DFT results

r2SCAN, from the optical spectrum run on BaY3Te4 (P6_3mc) finished: intraband plasma frequency = 2.77 eV